Calculated properties

At the rev-vdW-DF2//r²SCAN+rVV10 level, the reaction SiH4(g) → SiH3* + H* (dissociative adsorption) at the two atoms of one dimer (bare Si and bare Si) on clean Si0.75Ge0.25(001)-2×1 (2.41 nm² cell) (remark: not checked against measurements; one random arrangement of the alloy) shows an adsorption energy before reaction (negative if bound) of -0.36 eV and a reaction energy (from the separated reactants to the product) of -1.98 eV. At the HSE06-D3(BJ)//r²SCAN+rVV10 level, the etch step (*Si)2(*SiCl)SiCl + H2O(g) → (*Si)2SiCl(OH) + *SiHCl (H2O breaking the Si-Si dimer bond) on Si(100)-(2×1), with one Cl on each dimer atom (1.18 nm² cell) (remark: not checked against measurements) shows an adsorption energy before reaction (negative if bound) of -0.08 eV and a reaction energy (from the separated reactants to the product) of -0.15 eV. According to r²SCAN+rVV10, the reaction O-H* + Sb(OEt)3 → O-Sb(OEt)2* + EtOH (first ligand exchange) on alpha-cristobalite SiO<sub>2</sub> (101) surface, single silanol coverage 4.9 /nm² (1.63 nm² slab cell) (remark: not checked against measurements) has an adsorption energy before reaction (negative if bound) of -1.32 eV, a reaction energy (from the separated reactants to the separated products) of -0.76 eV, a reaction energy (from the separated reactants to the separated products, at the best site found) of -0.96 eV, a reaction energy (from the separated reactants to the adsorbed products, before desorption) of -1.63 eV and a desorption energy of the gaseous product of 0.87 eV. At the rev-vdW-DF2//r²SCAN+rVV10 level, the etch step (*N)2(*NH)Si(OH) + HCOOH(g) → (*N)(*NH)Si(OCHO)(OH) + *NH (HCOOH breaking the Si-N back bond (to *N)) on β-Si3N4(0001) with 6.0 NH2 and 6.0 NH per nm² (1.50 nm² cell) (remark: not checked against measurements) shows an adsorption energy before reaction (negative if bound) of -0.66 eV, a reaction energy (from the separated reactants to the product) of 1.19 eV and a reaction energy (from the separated reactants to the product, at the best site found) of 0.31 eV. At the HSE06-D3(BJ)//r²SCAN+rVV10 level, the ligand transfer F* + SiHCl(CH3)2 → H* + SiFCl(CH3)2, which hands H to a top Zn atom (originally bonded to 4 F and 1 O) on fluorinated wurtzite ZnO (10-10) surface with an F coverage of 11.9 nm⁻² (lateral cell area of 1.34 nm²) (remark: not checked against measurements; the surface is metastable, as it has a lower form) shows an adsorption energy before reaction (negative if bound) of -0.61 eV and a reaction energy (from the separated reactants to the separated products, in the surface's lowest form found) of -0.37 eV. At the RPBE//r²SCAN+rVV10 level, the reaction SiCl3CH3(g) → SiCl2CH3* + Cl* (dissociative adsorption) at two neighbouring top atoms (bare Si and bare Si) on otherwise H-covered (0001) surface of 4H-SiC (0.98 nm² slab cell) (remark: not checked against measurements; a structure isn't fully relaxed; its electronic state is in doubt) shows an adsorption energy before reaction (negative if bound) of 0.17 eV. At the HSE06-D3(BJ)//r²SCAN+rVV10 level, the reaction O-HfCl3* + H2O → O-HfCl2(OH)* + HCl (co-reactant's ligand exchange; following O-H* + HfCl4 → O-HfCl3* + HCl; the grafted Hf is bonded to two O and one OH of the surface) on hydroxylated HfO<sub>2</sub> (monoclinic) (-111), 2.3 terminal + 2.3 bridging OH/nm^2 (1.31 nm² slab cell) (remark: not checked against measurements) shows an adsorption energy before reaction (negative if bound) of -1.37 eV and a reaction energy (from the separated reactants to the separated products) of -0.03 eV. According to rev-vdW-DF2//r²SCAN+rVV10, the reaction HCl(g) → Cl* + H* (dissociative adsorption) at the two atoms of one dimer (bare As and bare As) on clean GaAs(001)-β2(2×4) (the dimer is a top one, 2.55 nm² cell) (remark: not checked against measurements) has an adsorption energy before reaction (negative if bound) of -0.26 eV and a reaction energy (from the separated reactants to the product) of 0.49 eV. According to rev-vdW-DF2//r²SCAN+rVV10, the etch step CH3F(g) → CH3 (on 1 O) + F (on 2 Sr) (CH3F breaking its C-F bond) on adsorbate-free, SrO-terminated (001) slab of tetragonal SrTiO<sub>3</sub> (lateral cell area of 1.21 nm²) (remark: not checked against measurements) has an adsorption energy before reaction (negative if bound) of -0.37 eV and a reaction energy (from the separated reactants to the product) of -1.61 eV. According to RPBE//r²SCAN+rVV10, the reaction Ga(CH3)3(g) + H* → Ga(CH3)2* + CH4(g) (exchange with a surface group; the molecule's C atom bonds to the surface group's H atom, and the rest of the molecule stays on the surface) at a surface P atom on H-covered InP(001)-2×2 (1.39 nm² periodic cell with one H atom on every dimer) (remark: not checked against measurements) has an adsorption energy before reaction (negative if bound) of 0.01 eV, a reaction energy (from the separated reactants to the separated products) of -0.61 eV, a reaction energy (from the separated reactants to the adsorbed products, before desorption) of -0.50 eV and a desorption energy of the gaseous product of -0.10 eV. According to ωB97M-V//r²SCAN+rVV10, the reaction GaCH3(g) + H* → GaH(CH3)* (insertion in a surface bond) at a surface Ga atom on GaN (0001) face covered with adsorbed hydrogen (0.75 ML H coverage, 1.05 nm² surface cell) (remark: not checked against measurements) has an adsorption energy before reaction (negative if bound) of -2.19 eV. According to ωB97M-V//r²SCAN+rVV10, the etch step CH3Cl(g) → CH3 (on 1 O) + Cl (on 1 Ti) (CH3Cl breaking its C-Cl bond) on pristine rutile TiO<sub>2</sub>(110) (lateral cell area of 1.15 nm²) (remark: not checked against measurements; sensitive to the slab's thickness) has an adsorption energy before reaction (negative if bound) of -0.71 eV and a reaction energy (from the separated reactants to the product) of -1.39 eV. At the HSE06-D3(BJ)//r²SCAN+rVV10 level, the reaction O-H* + SnMe4 → O-SnMe3* + CH4 (first ligand exchange) on hydroxylated β-Ga<sub>2</sub>O<sub>3</sub>(010) with 5.8 terminal and 5.8 bridging OH/nm² (1.37 nm² slab cell) (remark: not checked against measurements) shows an adsorption energy before reaction (negative if bound) of -0.64 eV, a reaction energy (from the separated reactants to the separated products) of -1.04 eV, a reaction energy (from the separated reactants to the separated products, at the best site found) of -1.18 eV, a reaction energy (from the separated reactants to the adsorbed products, before desorption) of -1.25 eV and a desorption energy of the gaseous product of 0.21 eV. According to r²SCAN+rVV10, the reaction Si2H6(g) → Si2H5* + H* (dissociative adsorption) at the two atoms of one dimer (bare Ge and bare Ge) on Cl-terminated Ge(001)-(2×1) except at the reaction site (2.56 nm² slab cell) (remark: not checked against measurements) has an adsorption energy before reaction (negative if bound) of -0.95 eV and a reaction energy (from the separated reactants to the product) of -1.82 eV. According to r²SCAN+rVV10, the reaction O-H* + BCl3 → O-BCl2* + HCl (first ligand exchange) on hydroxylated alpha-Al<sub>2</sub>O<sub>3</sub> (0001) surface with 15.3 bridging OH groups per square nanometre (1.37 nm² slab cell) (remark: not checked against measurements) has an adsorption energy before reaction (negative if bound) of -1.49 eV. At the ωB97M-V//r²SCAN+rVV10 level, the reaction O-Hf(NMe2)3* + H2O → O-Hf(NMe2)2(OH)* + HNMe2 (co-reactant's ligand exchange; following O-H* + Hf(NMe2)4 → O-Hf(NMe2)3* + HNMe2; the grafted Hf is bonded to two O of the surface) on hydroxylated monoclinic ZrO<sub>2</sub>(-111) with 4.5 bridging OH/nm² (1.33 nm² slab cell) (remark: not checked against measurements) shows an adsorption energy before reaction (negative if bound) of -1.26 eV, a reaction energy (from the separated reactants to the separated products) of -0.70 eV, a reaction energy (from the separated reactants to the separated products, at the best site found) of -0.80 eV, a reaction energy (from the separated reactants to the adsorbed products, before desorption) of -1.01 eV and a desorption energy of the gaseous product of 0.30 eV. At the RPBE//r²SCAN+rVV10 level, the reaction PH3(g) + H* → PH2* + H2(g) (exchange with a surface group; the two bonds swap partners) at a surface Si atom on Si(001)-(2×1):H with a single Ge atom directly beneath the reaction site (2.36 nm² slab cell) (remark: not checked against measurements) shows an adsorption energy before reaction (negative if bound) of 0.20 eV, a reaction energy (from the separated reactants to the separated products) of -0.06 eV, a reaction energy (from the separated reactants to the adsorbed products, before desorption) of -0.05 eV and a desorption energy of the gaseous product of -0.02 eV. At the rev-vdW-DF2//r²SCAN+rVV10 level, the reaction BCl3 → BCl2* + Cl* (dissociative adsorption) on bare Rh(111) (0.99 nm² cell) (remark: not checked against measurements; its electronic state is in doubt; r2SCAN+rVV10's magnetism here may be an artefact) shows an adsorption energy before reaction (negative if bound) of -1.40 eV, a reaction energy (from the separated reactants to the product) of -2.07 eV and a reaction energy (from the separated reactants to the product, at the best site found) of -2.14 eV. At the RPBE//r²SCAN+rVV10 level, the etch step HF(g) → F (on 3 Cu) + H (on 3 Cu) (HF breaking its H-F bond) on Cu (111) surface, no adsorbates (lateral cell area of 0.88 nm²) (remark: not checked against measurements) shows an adsorption energy before reaction (negative if bound) of 0.01 eV and a reaction energy (from the separated reactants to the product) of 0.22 eV. At the RPBE//r²SCAN+rVV10 level, the reaction O-H* + ZnCl2 → O-ZnCl* + HCl (first ligand exchange) on hydroxylated rutile SnO<sub>2</sub>(110) with 4.7 terminal OH and 4.7 bridging OH per nm² (1.29 nm² slab cell) (remark: not checked against measurements; sensitive to the slab's thickness) shows an adsorption energy before reaction (negative if bound) of -0.39 eV, a reaction energy (from the separated reactants to the separated products) of 0.45 eV, a reaction energy (from the separated reactants to the adsorbed products, before desorption) of 0.58 eV and a desorption energy of the gaseous product of -0.12 eV. At the r²SCAN+rVV10 level, the reaction GeH4(g) → GeH3* + H* (dissociative adsorption) at the two atoms of one dimer (bare Si and bare Si) on clean Si(001)-2×1, with one As atom in the nearest like top site that isn't bonded to the site (2.36 nm² cell) (remark: not checked against measurements) shows an adsorption energy before reaction (negative if bound) of -0.40 eV and a reaction energy (from the separated reactants to the product) of -2.45 eV. At the HSE06-D3(BJ)//r²SCAN+rVV10 level, the ligand transfer F* + Si(CH3)4 → CH3* + SiF(CH3)3, which hands CH3 to a top Al atom (originally bonded to 5 F) on α-AlF<sub>3</sub> (11-20) (lateral cell area of 1.39 nm²) (remark: not checked against measurements) shows an adsorption energy before reaction (negative if bound) of -0.66 eV, a reaction energy (from the separated reactants to the separated products) of 0.16 eV, a reaction energy (from the separated reactants to the adsorbed products, before desorption) of -0.62 eV and a desorption energy of the gaseous product of 0.78 eV. According to HSE06-D3(BJ)//r²SCAN+rVV10, the reaction NH2* + aniline → NHPh* + NH3 (surface group's replacement) on amorphous Si2N2O with 1.7 NH2, 3.4 OH and 3.4 NH per nm² (periodic cell with a 1.18 nm² cross section) (remark: not checked against measurements; one patch of a glass that a learned potential made) has an adsorption energy before reaction (negative if bound) of -0.92 eV and a reaction energy (from the separated reactants to the separated products, at the best site found) of -0.38 eV.